Q: What does PBE0 give for 15R-ZnS (space group R3m)?
A: The calculated band gap is 4.18 eV.
When ZnS (phase not stated) is measured, the band gap is 3.54 eV (300 K, direct).